DFT results

Within r2SCAN+rVV10, KLa4Te5 in Immm is found to have an E_f of -1.8 eV/atom.
Within DFT-r2SCAN, GaPdRhZr in F-43m is found to have a ħω_p (intraband, unscreened) of 4.18 eV, a lowest plasmon energy of 13.95 eV, an αs (opaque sample) of 48 %, a visible light transmittance of a 10 nm film of 34 % and an average interband dielectric loss factor ε″ over the 800–2500 nm band of 30.
C4H8Br4O2Sn in Pbcn was studied in r2SCAN + spin-orbit coupling, where its spin-orbit-induced spin splitting in the valence band equals 0.00 meV, its k-linear spin-splitting coefficient of the valence band equals 0.00 eV Å, its spin splitting ΔCB equals 0.00 meV and its conduction-band spin-splitting constant α equals 0.00 eV Å.
Pt2Zr in I4/mmm was studied in DFT-r2SCAN, where its plasma frequency ωp equals 4.37 eV, its rms electron group velocity at EF equals 5.13 ×10⁵ m/s, its product of resistivity and mean free path equals 14.9 ×10⁻¹⁶ Ω m², its minimum plasma energy ħω_p equals 3.95 eV, its Drude plasma energy (maximum over directions) equals 4.56 eV and its product of bulk resistivity and mean free path (ρ0λ) along the optimal axis equals 14.3 ×10⁻¹⁶ Ω m².
Within DFT-r2SCAN, Ag2Ga3Al6 in R-3m is found to have a ħω_p (intraband, unscreened) of 8.16 eV, an unscreened plasma energy (minimum over polarisation directions) of 6.75 eV, a lowest plasmon energy of 14.50 eV, a Q_LSP (−ε′/ε″) at 633 nm of 2.1, an αs (opaque sample) of 12 % and a visible light transmittance of a 10 nm film of 10 %.
Within DFT-r2SCAN, EuHg2In in Fm-3m is found to have a N(EF) with SOC of 0.54 per eV per atom.
La2MgSn2 in P4/mbm was studied in DFT-r2SCAN, where its second-order elastic constant C11 equals 82.1 GPa, its second-order elastic constant C12 equals 34.8 GPa, its second-order elastic constant C13 equals 43.3 GPa, its second-order elastic constant C33 equals 101 GPa, its second-order elastic constant C44 equals 54.8 GPa and its second-order elastic constant C66 equals 43.5 GPa.
Within DFT-r2SCAN, Al3Au8Y3 in C2/m is found to have an Im ε_inter at ħω = 3 eV of 8.3 and an Im ε_inter at ħω = 5 eV of 7.6.